Simulation summary

| compound | space group | case | functional | remark | result |
|---|---|---|---|---|---|
| B4 zinc oxide | - | S incorporated on the O sublattice, electrically neutral | r2SCAN meta-GGA | - | S off-centering distance d_off 0.03 Å |
| amorphous HfO2 with 6.7 OH per nm² | - | reaction [C2F3O2]* + Hf(NMe2)4 → NMe2* + [C2F3O2]Hf(NMe2)3* (Hf(NMe2)4 = tetrakis(dimethylamido)hafnium) at a full inhibitor layer of CF3COOH (bound by CF3COOH + OH* → C2O2F3* + H2O; 4.2 per nm²), less one molecule per cell,, 1.19 nm² cell, gas at 10 Pa | transition-state theory on r²SCAN+rVV10 | not checked against measurements; from a constrained structure, not a true saddle; one patch of a glass that a learned potential made; the constraint may raise the top; with estimated vibrations | log10 A (s⁻¹), reaction from the adsorbed state, 250 °C 7.5; log10 of the first-order rate constant for reaction of the adsorbed species, in s⁻¹, at 250 °C 2.1 |
| InGaZnO4 in the amorphous phase | - | O atom (bonded to 3 In and 1 Ga; 2.93 Å from the defect) at interstitial H (charge +1; as a hydroxyl; nearest metals In at 2.5 Å, Ga at 2.5 Å, Zn at 2.5 Å, In at 2.5 Å and In at 3.0 Å) | LAK on r²SCAN geometries | such values missed their lab check; a learned potential made the glass; the sign means little, as η is near 1 | NQCC C_Q for ¹⁷O 1.59 MHz |
| bare Ru(0001) | - | reaction Ru(PhEt)(Et-chd) → Ru(PhEt)* + Et-chd* (Ru(PhEt)(Et-chd) = (1-ethyl-1,4-cyclohexadiene)(ethylbenzene)ruthenium) at a full inhibitor layer of butanethiol (bound by BuSH → C4H9S* + ½ H2; 5.7 per nm²), less one molecule per cell,, 1.57 nm² cell, gas at 10 Pa | transition-state theory on r²SCAN+rVV10 | not checked against measurements; from a constrained structure, not a true saddle; with estimated vibrations | Arrhenius activation energy of the surface reaction starting from the adsorbed state at 250 °C 4.98 eV; log10 A (s⁻¹), reaction from the adsorbed state, 250 °C 15.0; log10 of the first-order rate constant for reaction of the adsorbed species, in s⁻¹, at 250 °C -33.0; log10 of the fraction of impinging molecules that react at 250 °C -45.4 |
| the reaction C2H6* → 2 CH3* on Si-terminated C49-TiSi2(021) (axes a < c < b) | - | - | optB88-vdW//rev-vdW-DF2 | the same calculation in rev-vdW-DF2 missed its lab check | forward barrier E_a,fwd, referenced to the adsorbed reactant 2.27 eV; apparent activation barrier, referenced to the gas-phase reactant 2.01 eV |
| a-InGaO (In:Ga = 1:5) | - | O atom (of those within 4 Å) whose 1s level changes most at interstitial H (charge -1) | HSE06 ΔSCF on r²SCAN geometries | not checked against measurements; a learned potential made the glass; without the cell's charged background, about 0.2 eV higher per unit of positive charge; some sites include a lasting rearrangement of the glass; most sites probably have a lower form | site-averaged O 1s CLS (8 sites, site BE minus mean O BE in the defect-free film) -0.51 eV; O 1s core-level binding energy shift relative to the O average in the defect-free film (minimum over 8 sites) -1.23 eV; O 1s chemical shift with respect to the average O 1s binding energy in the defect-free film, highest of 8 sites -0.11 eV; avg. ΔBE(O 1s) (4 sites bonded to 3 Ga, vs. mean O BE of the defect-free film) -0.41 eV; chemical shift of the O 1s binding energy with respect to its average in the defect-free film, averaged over the 3 O atoms bound to 1 In and 2 Ga -0.67 eV |
| tetragonal (P42/nmc) HfO2 with Sc on 3.12% of the cation sites and Nb on 3.12% of the cation sites | - | stress-free, one quasi-random Hf30ScNbO64 cell | r²SCAN+rVV10 | - | calculated density 10.268 g/cc; effective polar phonon wavenumber 148 1/cm |
| a-SiO2 (4.1 OH/nm²) | - | reaction O-H* + Ta(NMe2)5 → O-Ta(NMe2)4* + HNMe2 (Ta(NMe2)5 = pentakis(dimethylamido)tantalum) at a full inhibitor layer of (dimethylamino)trimethylsilane (bound by SiMe3(NMe2) + H* → SiC3H9* + C2H7N; 2.8 per nm²), 1.45 nm² supercell | optB88-vdW//r²SCAN+rVV10 | not checked against measurements; one patch of a glass that a learned potential made; the slab has a lower form | ΔE_rxn (separated reactants → adsorbed products) 2.23 eV; energy of the separated products relative to the separated reactants 1.43 eV |
| gaseous VOBr⁻ | - | quartet, anion of: bromooxovanadium | ωB97X-D3(BJ) | - | distance between the vanadium and oxygen atoms 1.625 Å; distance between the vanadium and bromine atoms 2.498 Å; Br–V–O angle 142 degrees |
| the reaction NiCp(NO)* → Ni(NO)* + (Cp)* on Si-terminated NiSi2(111) | - | - | RPBE//rev-vdW-DF2 | - | forward barrier E_a,fwd, referenced to the adsorbed reactant 0.17 eV; apparent activation barrier, referenced to the gas-phase reactant -0.02 eV |
| amorphous Al2O3 with 7.2 OH per nm² | - | reaction O-[C4H12NSi]* + MoCl5 → O-MoCl4* + [C4H12NSi]Cl at a full inhibitor layer of bis(dimethylamino)dimethylsilane (bound by SiMe2(NMe2)2 + H* → SiC4H12N* + C2H7N; 1.8 per nm²), less one molecule per cell,, 1.11 nm² cell, gas at 10 Pa | transition-state theory on rev-vdW-DF2//r²SCAN+rVV10 | not checked against measurements; an unconfirmed saddle; one patch of a glass that a learned potential made; other bonds change too; the slab has a lower form; with estimated vibrations | log10 of the first-order rate constant for reaction of the adsorbed species, in s⁻¹, at 400 °C 7.0 |
| gaseous GaMe2(NC4H8) | - | name: dimethyl(pyrrolidino)gallium | ωB97M-V//ωB97X-D3(BJ) | not checked against measurements | first adiabatic ionization energy 7.15 eV |
| monoclinic zirconia | P21/c, monoclinic | Ge–vacancy defect pair (Ge_Zr–V_O), most stable geometry for each charge state | HSE06 hybrid DFT | not checked against measurements | P_min (q = +2, E_F at VBM), lowest principal value of the elastic dipole tensor P_ij (P > 0 for expansion) -11.6 eV; middle of the three eigenvalues of the elastic dipole P, charge state q = +2, Fermi level pinned at the VBM, P > 0 for expansion -6.5 eV; elastic dipole tensor, max. principal value (q = +2, E_F at VBM, > 0 for expansion) 7.5 eV |
| an adlayer of atomic Si on Cu(111) | - | 0.9 nm² cell | rev-vdW-DF2 | - | average formation energy per adsorbate with respect to SiH4 and H2 gases, 1.1 adsorbates/nm² 0.33 eV; average formation energy per adsorbate with respect to SiH4 and H2 gases, 13.3 adsorbates/nm² -0.36 eV; average formation energy per adsorbate with respect to SiH4 and H2 gases, 14.4 adsorbates/nm² -0.36 eV |
| gaseous RhI3 | - | name: rhodium triiodide | ωB97M-V//ωB97X-D3(BJ) | a ground state's spin is unsure | 2S+1 (ground state) 1 |
| Si(001)-2x1:Cl containing one P atom in the subsurface position right below the reaction site | - | reaction GeH4(g) + Cl* → H* + GeH3Cl(g) (exchange with a surface group; the two bonds swap partners) at a surface Si atom, 2.36 nm² surface cell | transition-state theory on rev-vdW-DF2//r²SCAN+rVV10 | not checked against measurements; a lower path may exist | log₁₀ of the rate of crossing the barrier from the gas, per free site, in s⁻¹, at p = 1 Torr and T = 400 °C -6.0; log₁₀ of the rate of crossing the barrier from the gas, per free site, in s⁻¹, at p = 1 Torr and T = 600 °C -3.7; log₁₀ of the rate of crossing the barrier from the gas, per free site, in s⁻¹, at p = 1 Torr and T = 800 °C -2.3; log₁₀ of the rate of crossing the barrier from the gas, per free site, in s⁻¹, at p = 1 Torr and T = 1000 °C -1.2 |
| polar orthorhombic (Pca21) Hf0.5Zr0.5O2 with Er on 18.8% of the cation sites and compensating vacancies on 4.69% of the O sites | - | fully relaxed, single Hf13Zr13Er6O61 SQS | DFT-LDA | not checked against measurements; the polar phase is strongly distorted; a more distorted form of the stress-free polar phase is lower | lattice parameter a 5.174 Å; unit-cell dimension along the b axis 5.072 Å; lattice constant c 5.071 Å |
| ScAl7N8 | Cm, monoclinic | Hf incorporated on the Sc sublattice, chemically ordered alloy | DD-RSH-CAM | a lower state may be missing; this method missed its lab check on levels | ZPL energy for hole capture by the 0 charge state 5.45 eV; lattice reorganization energy λ (h⁺ capture, initial q = 0) 1.19 eV; mean phonon energy of the q → q + 1 hole-capture transition with q = 0 73 meV; lower limit of the Huang-Rhys parameter for hole capture at q = 0 16.2; crossing-point barrier for nonradiative multiphonon hole capture by the center in charge state 0 3.82 eV; emission maximum assuming radiative hole capture by a center of charge 0 4.26 eV |
| CuAu-I ordered InGaAs2 | P-4m2 | vacancy of Ga, In and Ga in alternate (001) planes (the real alloy is mostly random), charge -3, atom: Ga with 4 As at 2.42 to 2.52 Å, 4.1 Å from the defect | r²SCAN ΔSCF | such values missed their lab check, which had only other elements; one k-point can split like atoms by about 0.3 eV | change in gallium 2p binding energy from its perfect-crystal value -0.80 eV; initial-state component of the gallium 2p XPS chemical shift, referenced to the defect-free host -0.79 eV; screening contribution to the Ga 2p binding-energy shift with respect to the pristine crystal -0.01 eV |
| Ni3N | P6322 | - | RPBE//rev-vdW-DF2 | not checked against measurements | G_f at 200 °C vs. solid Ni and N2 gas at 1 bar (harmonic) 0.226 eV atom⁻¹; G_f at 300 °C vs. solid Ni and N2 gas at 1 bar (harmonic) 0.246 eV atom⁻¹; G_f at 400 °C vs. solid Ni and N2 gas at 1 bar (harmonic) 0.266 eV atom⁻¹ |
| the reaction Ni(CH2CHCH2)2(g) → Ni(s) + 3 C2H2(g) + 2 H2(g) | - | - | r²SCAN+rVV10//rev-vdW-DF2 | this method missed its lab check, putting depositions too far uphill | ΔE_elec of reaction 6.66 eV; Gibbs free energy change at 200 °C for gaseous reactants and products each at 1 bar 3.32 eV; Gibbs free energy change at 300 °C for gaseous reactants and products each at 1 bar 2.75 eV; Gibbs free energy change at 400 °C for gaseous reactants and products each at 1 bar 2.17 eV |
| amorphous 4:1:1 indium-gallium-zinc oxide | - | hydroxyl's H at interstitial H (charge -1; with two electrons trapped on metals) | HSE06 on r²SCAN geometries | such values missed their lab check, which had only other elements; a learned potential made the glass; some sites may ionize in a larger cell; some sites aren't minima in HSE06; some sites include a lasting rearrangement of the glass; most sites are probably less stable than at charge +1 | unsigned quadrupolar coupling C_Q of the ²H nucleus, average of 16 sites 0.240 MHz; minimum magnitude of the ²H quadrupolar coupling constant C_Q over 16 sites 0.151 MHz; unsigned quadrupolar coupling C_Q of the ²H nucleus, greatest value among 16 sites 0.296 MHz; standard deviation (1σ) of the magnitude of the ²H quadrupolar coupling constant C_Q over 16 sites 0.045 MHz; size of the quadrupole coupling C_Q of ²H (mean over the 3 sites where its O is bonded to 2 In) 0.226 MHz; magnitude of the ²H NQCC C_Q, 3-site average for O–H groups bound through O to 2 In and 1 Zn 0.202 MHz |
| one Nb atom on free-standing monolayer h-BN with a six-atom hole (one ring) | - | - | r²SCAN+rVV10 | this method missed its lab check | maximum binding energy over all sites, relative to the free atom (positive = bound) 7.24 eV; energy at the most stable site relative to bulk Nb -0.48 eV; energy relative to an adatom on the pristine sheet at its deepest site -6.32 eV |
| gas-phase dissociative electron attachment e⁻ + WCpH2 → WH2 + Cp⁻ | - | - | ωB97M-V//ωB97X-D3(BJ) | not checked against measurements; a ground state's spin is unsure | reaction threshold energy from thermochemistry at 0 K 2.55 eV |
| reaction N2* → 2 N* on Si-terminated TiSi(210) (axes b < c < a) | - | - | rev-vdW-DF2 | this method missed its lab check | forward barrier E_a,fwd, referenced to the adsorbed reactant 0.86 eV; apparent activation barrier, referenced to the gas-phase reactant 0.18 eV |
| HfSiO4 glass | - | reaction Hf-O + H2 → Hf-H + H-O of one molecule with one Hf-O bond, attack on Hf bonded to 6 O, cleaving one typical 2.06 Å bond to O that links 3 Hf, at 111° and 115° to that bond | rev-vdW-DF2 on r²SCAN+rVV10 geometries | barely checked against measurements; a learned potential made the glass; other bonds change too; probably about 0.2 eV too low, to judge by coupled cluster on molecules; the search is unsure in glasses with a metal; the attacked bond doesn't fully break | transition-state energy relative to the gas-phase molecule and pristine glass 1.72 eV; reaction barrier measured from the molecule's most stable state beside the bond 1.66 eV |
| F_O in amorphous Ga-Zn oxide (Ga:Zn = 1:1) | - | oxygen position formerly bound to one gallium (1.89 Å) and three zinc atoms (1.94, 1.97, 2.05 Å) | HSE06 (relaxed in HSE06) | a learned potential made the glass; not checked against measurements; one site in one model; includes a lasting rearrangement of the glass | transition level ε(+1/-1) measured down from the CBM 0.13 eV |
| electron-induced dipolar dissociation of gaseous Rh(OH)2 into Rh(OH)⁺ and OH⁻ | - | - | B2GP-PLYP-D3(BJ)//ωB97X-D3(BJ) | not checked against measurements; a ground state's spin is unsure | reaction threshold energy from thermochemistry at 0 K 9.95 eV |
| the (331)[1-10] symmetric tilt grain boundary in rutile SnO2 | - | - | r2SCAN meta-GGA | not checked against measurements | bulk cleavage energy on the grain boundary planes 3.75 J m⁻² |
| aqueous species In(C3H4N2)(OH)(H2O)4²⁺ | - | octahedral, singlet, ligand bound by 1 ring N, protonated at ring N; ligand, in any protonation state: pyrazole | ωB97M-V/SMD//B3LYP-D4 with no outer waters | - | In–N(ring) WBI 0.40; Wiberg bond index (WBI) between In and the hydroxo ligand 0.58; smallest WBI between In and a coordinated water molecule 0.28; WBI_max(In–OH₂) 0.29 |
| amorphous In-Ga-Zn oxide (In:Ga:Zn = 1:3:6) | - | Zn atom (bonded to 4 O; to 3 O without the defect; 2.63 Å from the defect) at interstitial H (charge -1; as a hydroxyl; nearest metals Zn at 2.5 Å, Zn at 2.6 Å, Zn at 2.7 Å, Ga at 2.8 Å and Ga at 2.8 Å) | r2SCAN meta-GGA | not checked against measurements; a learned potential made the glass; metals trap two of the electrons, and in HSE06 such forms are almost never as stable as charge +1; without the cell's charged background, about 0.2 eV higher per unit of positive charge; with the core hole its sign may differ | ΔE_B(Zn 1s, initial state) with respect to the pristine-film Zn average 0.20 eV; initial-state chemical shift of the Zn 1s XPS binding energy from the same atom's defect-free value -0.85 eV |
| amorphous Si3N4 with 4.3 NH2 and 4.3 NH per nm² | - | reaction N-H* + Ru(tmm)(CO)3 → N-Ru(CO)3(tmm·H)* (Ru(tmm)(CO)3 = tricarbonyl(trimethylenemethane)ruthenium) at a full inhibitor layer of benzotriazole (bound by benzotriazole + NH2* → C6H4N3* + NH3; 3.4 per nm²), 1.16 nm² cell, gas at 10 Pa | transition-state theory on ωB97M-V//r²SCAN+rVV10 | not checked against measurements; a higher saddle may lie on the way; from a constrained structure, not a true saddle; its edge-sharing tetrahedra may be unusually reactive; one patch of a glass that a learned potential made; the slab has a lower form; the true top may be higher; with estimated vibrations | Arrhenius activation energy of the surface reaction starting from the adsorbed state at 250 °C 3.01 eV; log10 of the first-order rate constant for reaction of the adsorbed species, in s⁻¹, at 250 °C -15.9; common logarithm of the rate coefficient for the reverse process (per second) at 250 °C 4.7; log10 of the one-way (forward) rate per site in s⁻¹ at 250 °C, with no reverse reaction -23.7 |